Simulation summary

Within DFT-r2SCAN, La₅ScSb₆ [C2/m, no. 12] is found to have a density of states within about 0.4 eV of the Fermi level of 0.131 states/eV per atom. La₄Ni₃PdO₁₀ [P-1, no. 2] was studied in DFT-r2SCAN, where its largest spin moment on one atom equals 1.602 μB. Within DFT-HSE06, AlSiTaO₆ [P4₂nm, no. 102] is found to have a calculated band gap of 4.02 eV. Within DFT-r2SCAN, IrCo₂PdGa₄ [R-3m, no. 166] is found to have a density of 10.94 g/cm³, a mean distance to the nearest neighbour of 2.563 Å, a lattice constant a of 4.215 Å, a lattice constant c of 20.57 Å and a mean distance from the Pd site to its 8 nearest neighbours of 2.588 Å. PdInF₆ [P-1, no. 2] (-1.2% uniaxial strain along [100]) was studied in DFT-r2SCAN, where its energy relative to the unstrained cell equals 0.427 meV/atom and its uniaxial stress, positive in tension equals -0.327 GPa. Cr₂Ir₃Zn [P4/mmm, no. 123] was studied in DFT-PBEsol, where its volume equals 13.0 Å³/atom. Within DFT-r2SCAN, Ru₃Ge [Pm-3m, no. 221] is found to have a net moment of 0.88 μB/atom. CdZrF₆ [P-31c, no. 163] was studied in DFT-r2SCAN, where its calculated band gap equals 6.59 eV. C₁₀H₃Br₂Cl₂IN₂ [P1, no. 1] (at 1 GPa) was studied in HISS (remark: doubtful), where its mean electron mass equals 3.37 m_e. Within DFT-r2SCAN, Ti₄Co₂AgIn₄ [P2/m, no. 10] (-1.2% biaxial strain in the (001) plane) is found to have an energy relative to the unstrained cell of 3.176 meV/atom and a mean in-plane stress, positive in tension of -2.340 GPa. Within DFT-HSE06, MgCdPbHgSe₄ [I-4, no. 82] is found to have a lattice constant a of 6.281 Å, a lattice constant c of 12.54 Å, a density of 5.777 g/cm³, a mean distance to the nearest neighbour of 2.659 Å, a shortest distance from Se to its first shell of neighbours of 2.594 Å and a longest distance from Se to its first shell of neighbours of 2.936 Å. YScGa₂N₄ [I-4m2, no. 119] was studied in RPA@r²SCAN, where its energy of formation equals -0.98 eV/atom. CoB [Pnma, no. 62] was studied in PBEsol+DMFT, where its largest lasting moment of a d shell in the paramagnet equals 0.077 μB, its largest instantaneous moment of a d shell equals 1.404 μB and its mass enhancement of the quasiparticles equals 1.285. Within SCAN, PtPdGe2Si2 [R-3m] is found to have a density of states within about 0.2 eV of the Fermi level of 0.333 states/eV per atom. TiMo₂Si₃C₆ [P3m1, no. 156] was studied in MACE-MPA-0 (machine-learned potential), where its energy of formation equals 0.01 eV/atom. Within PET-OMat-S (machine-learned potential), MnSi₂ [Fm-3m, no. 225] is found to have a bulk modulus of 133 GPa. Sn2PtSe5S [Cm] was studied in r²SCAN+D3(BJ), where its lattice constant a equals 13.70 Å, its lattice constant b equals 3.760 Å, its lattice constant c equals 8.716 Å, its density equals 6.547 g/cm³, its mean distance to the nearest neighbour equals 2.566 Å and its β of the conventional cell equals 103.8 °. Within DFT-r2SCAN, La₃Rh₂InGa₂ [Amm2, no. 38] is found to have a density of states within about 0.2 eV of the Fermi level of 0.796 states/eV per atom. Within rSCAN, an atomically thin sheet of FeCoPI (remark: doubtful) is found to have a work function of 3.10 eV. CaCoGe [Pnma, no. 62] (at 6 GPa) was studied in PET-OMAD-S (machine-learned potential), where its elastic Debye temperature equals 411.6 K. NaLiZnO2 [P3m1] (-3.6% uniaxial strain along [0001], other dimensions held) was studied in vdW-DF, where its mean electron mass equals 0.29 m_e. BaCaSn₂O₆ [P4/mmm, no. 123] was studied in evGW0@r²SCAN, where its calculated smallest direct gap equals 3.603 eV. MnPd₅Si [P4/mmm, no. 123] (+2.4% biaxial strain in the (001) plane) was studied in MACE-MPA-0 (machine-learned potential), where its volume equals 15.8 Å³/atom. CSi₇ [P-4m2, no. 115] (-3% uniaxial strain along [110]) was studied in DFT-PBEsol, where its volume equals 17.0 Å³/atom.